Calculated properties

With PBEsol+DMFT, we obtain for the point defect Si_Mn^0 in MnAlSi (No. 62) (24-atom simulation cell) a max. long-lived d moment (PM state) of 0.481 μ_B and a maximum equal-time d-shell moment of 1.861 μ_B.

Calculations on Se substituting for Ru in RuO2 (Pa-3) (25% Se) with PBEsol+DMFT yield a max. long-lived d moment (PM state) of 0.836 μ_B and a maximum equal-time d-shell moment of 1.776 μ_B.

Calculations on the point defect Mn_Ir (site 3 of 3) in Ca2Ir4NiP3 (No. 115) (1-in-12 replacement) with PBEsol+DMFT yield a max. long-lived d moment (PM state) of 2.759 μ_B and a maximum equal-time d-shell moment of 3.087 μ_B.

Calculations on La2Mn2CGe2(010) (No. 12) (film 6.1 angstroms in thickness) with PBEsol+DMFT yield a max. long-lived d moment (PM state) of 2.496 μ_B and a maximum equal-time d-shell moment of 2.936 μ_B.

With PBEsol+DMFT, we obtain for the point defect Sc_Ta in C15 TaV2 (25% Sc substitution) a max. long-lived d moment (PM state) of 0.331 μ_B and a maximum equal-time d-shell moment of 1.905 μ_B.

Calculations on 2H-BaNiO3 (P63/mmc) with PBEsol+DMFT yield a max. long-lived d moment (PM state) of 0.046 μ_B and a maximum equal-time d-shell moment of 1.177 μ_B.

With PBEsol+DMFT, we obtain for the point defect V_Y^0 in YCoBN (No. 129) (32-atom simulation cell) a max. long-lived d moment (PM state) of 0.227 μ_B and a maximum equal-time d-shell moment of 1.437 μ_B.

With PBEsol+DMFT, we obtain for Nb4VRu (No. 123) a max. long-lived d moment (PM state) of 0.298 μ_B and a maximum equal-time d-shell moment of 1.877 μ_B.

With PBEsol+DMFT, we obtain for a neutral Zr-on-Pd antisite in ZrTi2PdO (I4/mcm) (30-atom cell) a max. long-lived d moment (PM state) of 0.324 μ_B and a maximum equal-time d-shell moment of 1.631 μ_B.

With PBEsol+DMFT, we obtain for S substituting for P (site 2 of 3) in Y2RuNi3P4 (P-4m2) (1 in 16) a max. long-lived d moment (PM state) of 0.150 μ_B and a maximum equal-time d-shell moment of 1.466 μ_B.

With PBEsol+DMFT, we obtain for the point defect N_C in TiV2C2 (No. 71) (25% N substitution) a max. long-lived d moment (PM state) of 0.103 μ_B and a maximum equal-time d-shell moment of 1.772 μ_B.

With PBEsol+DMFT, we obtain for WCo2Ni (No. 119) a max. long-lived d moment (PM state) of 0.407 μ_B, a maximum equal-time d-shell moment of 1.488 μ_B and a quasi-particle mass in units of the bare band mass of 1.582.

With PBEsol+DMFT, we obtain for TiTa2Si6 (No. 21) a max. long-lived d moment (PM state) of 0.066 μ_B, a maximum equal-time d-shell moment of 1.628 μ_B and a quasi-particle mass in units of the bare band mass of 1.034.

Calculations on MnPd4(110) (No. 87) (film 8.6 angstroms in thickness) with PBEsol+DMFT (remark: not the ground state) yield a max. long-lived d moment (PM state) of 4.186 μ_B and a maximum equal-time d-shell moment of 4.254 μ_B.

With PBEsol+DMFT, we obtain for Ta3Cr5N4 (No. 99) a max. long-lived d moment (PM state) of 2.310 μ_B and a maximum equal-time d-shell moment of 2.815 μ_B.

With PBEsol+DMFT, we obtain for NaFeF3 (Pnma) a max. long-lived d moment (PM state) of 3.918 μ_B and a maximum equal-time d-shell moment of 3.929 μ_B.